First-principles data

Compound, Case, Functional, Remark, "ΔE_seg, most stable site, referenced to the like site in bulk RuAl (negative for binding) [eV]"
substitutional Cl on Ru sites at the Σ3 (111)[1-10] STGB in CsCl-structured RuAl, 1.62 at/nm² of solute, PBEsol, not checked against measurements, -1.05